DFT results

## GeSb$_{2}$Se$_{4}$, neutral Se antisite on the Ge site in a sheet, 28-atom supercell, referenced to the pure elements
DFT (PBE) results
remark: doubtful: it includes the strain energy of another functional's geometry
formation energy E$_{f}$: 1.01 eV

## Ti$_{2}$CrN$_{3}$ (space group P$\bar{3}$m1), (10$\bar{1}$0) surface, t$_{film}$ = 10.3 Å
DFT (PBEsol) results
DOS within ~0.2 eV of E$_{F}$: 0.430 states/eV per atom
spin polarization near the Fermi level: 12.98 %

## NiCuAl2 (space group P4/mmm), (110) surface, 8.2 Å film
DFT-LDA results
electron work function: 4.86 eV

## MgCd2ZnO4 (space group Pm)
revPBE results
theoretical largest eigenvalue gap in the neighborhood of the Fermi level: 0.684 eV
theoretical occupied-unoccupied gap: 0.684 eV

## BaSrTiMnO$_{6}$ (space group Pmmm)
rSCAN results
magnetization M: 0.30 μB per atom

## W$_{2}$Mo$_{2}$S$_{5}$Se$_{3}$ (space group Cm), freestanding sheet, layer count 2
DFT-LDA results
remark: doubtful
valence band maximum below the vacuum level: 4.88 eV

## Y$_{4}$O$_{4}$TeSe (space group Cmmm)
DFT (PBE) results
directionally averaged hole effective mass (harmonic mean): 0.556 m₀
shear modulus (VRH average): 33.95 GPa
Hill-averaged Young's modulus: 89.41 GPa
highest phonon frequency at q = 0 for the cell used in the calculation: 590.9 cm^-1
Voigt-Reuss-Hill Poisson ratio ν$_{VRH}$: 0.317
polycrystalline longitudinal elastic wave velocity v$_{l}$: 4.769 km s⁻¹

## zabuyelite (Li2CO3) (space group C2/c), (001) surface, 11.5 Å film
DFT (PBEsol) results
valence band maximum below the vacuum level: 5.90 eV

## FeSi-type PtAl, (001) surface, t$_{film}$ = 4.9 Å
DFT-LDA results
DOS within ~0.2 eV of E$_{F}$: 0.532 states/eV per atom

## WIr$_{3}$O$_{8}$ (space group R$\bar{3}$), N incorporated on the O sublattice (next to 3 Ir), x_N = 12.5%
optB88-vdW results
DOS within ~0.4 eV of E$_{F}$: 0.255 states/eV per atom

## CdSnS$_{2}$ (space group R3m), freestanding sheet, 1 monolayer
PBEsol+D3(BJ) results
remark: doubtful
electron affinity: 5.49 eV

## Ni$_{2}$GeSi (space group P2$_{1}$/m), (010) surface, t$_{film}$ = 6.7 Å
DFT (PBEsol) results
avg. NN distance r$_{NN}$: 2.263 Å
distance between the top and bottom atomic planes of the slab: 5.208 Å
minimum nearest-neighbour distance: 2.230 Å

## wurtzite gallium(III) arsenide (space group P6$_{3}$mc), (10$\bar{1}$0) surface, t$_{film}$ = 3.5 Å
DFT (PBEsol) results
avg. NN distance r$_{NN}$: 2.424 Å
distance between the top and bottom atomic planes of the slab: 1.839 Å
minimum nearest-neighbour distance: 2.424 Å

## Al$_{2}$Cd (space group I4/mmm), neutral vacant Cd site, supercell of 27 atoms
PBE+D4 results
DOS within ~0.4 eV of E$_{F}$: 0.434 states/eV per atom

## cubic zirconium oxide sulfide, (001) surface, t$_{film}$ = 11.5 Å
HSE06@PBE results
valence band maximum below the vacuum level: 5.54 eV

## PbSi$_{5}$C$_{6}$ (space group P3m1), neutral vacant C site (site 3 of 6), 36-atom supercell, referenced to the pure elements
PET-OMat-S (machine-learned potential) results
formation energy E$_{f}$: 2.42 eV

## SnPtS$_{2}$Se$_{2}$ (space group P3m1)
r²SCAN+D3(BJ) results
a-axis length: 3.679 Å
cell parameter along the c axis: 23.10 Å

## SnSi$_{7}$C$_{6}$Ge$_{2}$ (space group Pm)
r²SCAN+D3(BJ)-ATM results
DOS within ~0.4 eV of E$_{F}$: 0.095 states/eV per atom

## GaTe, neutral Ga-on-Te antisite in a sheet, 36-atom cell
DFT (PBEsol) results
remark: doubtful
electron work function: 4.70 eV

## SrCaF$_{4}$ (space group P4/mmm), neutral vacant Ca site, supercell of 48 atoms
DFT (PBEsol) results
total magnetic moment per cell: 2 Bohr magnetons
largest local spin magnetic moment μ$_{spin}$: 0.146 Bohr magnetons

## β-trisilicon tetranitride, neutral Li interstitial, silicon-rich, 42 atoms/cell
AM05 results
remark: doubtful: it includes the strain energy of another functional's geometry
formation energy E$_{f}$: 2.15 eV

## Ti2C (space group C2/m), P substituting for C, 1 in 12
revPBE results
DOS within ~0.4 eV of E$_{F}$: 0.665 states/eV per atom

## CaAsTe3 (space group R-3), sheet, 1 layer
r²SCAN+D4 results
cleaving energy: 0.19 J/m2

## Ag2GeS3 (space group Cmc21), (010) surface, 10.6 Å film
DFT (PBE) results
valence band maximum below the vacuum level: 5.63 eV

## MoSi2-type Hf$_{2}$Cu (space group I4/mmm), (001) surface, t$_{film}$ = 11.2 Å
DFT (r2SCAN) results
electron work function: 3.84 eV

## Zn5S2Se2Te (space group Imm2)
DFT (PBEsol) results
ΔE$_{f}$: -0.64 eV atom⁻¹

## wurtzite aluminium nitride, (10$\bar{1}$0) surface, t$_{film}$ = 5.4 Å
DFT (PBEsol) results
electron affinity: 3.21 eV
measured: AlN (P63mc): electron affinity 1.9 eV

## In$_{6}$PAs$_{3}$Sb$_{2}$ (space group P3m1), neutral vacant As site (site 1 of 3), supercell of 36 atoms
DFT (r2SCAN) results
DOS within ~0.4 eV of E$_{F}$: 0.390 states/eV per atom

## TaSiC$_{2}$ (space group P3m1), neutral Si antisite on the Ta site (site 1 of 3), 36-atom supercell, referenced to the pure elements
DFT (PBEsol) results
formation energy E$_{f}$: 0.55 eV

## W$_{2}$NbS$_{4}$Se$_{2}$ (space group Cm), freestanding sheet, layer count 2
optB88-vdW results
electron work function: 5.80 eV

## RhCo2 (space group P-3m1)
SevenNet-0 (machine-learned potential) results
lowest optical phonon frequency at Γ (imaginary shown as negative): 55.57 cm^-1

## Sc4AlGaN6 (space group Cmmm)
DFT (PBEsol) results
ΔE$_{f}$: -1.57 eV atom⁻¹